Calculated properties

the O/Nb(1 ML)/Rh/Nb(110) system subjected to -2% strain was studied in r2SCAN (free layers: 2, k points: 12, layers: 4), where its adsorption energy E_ads of the O added between 1/2 and 1 ML equals -4.12 eV.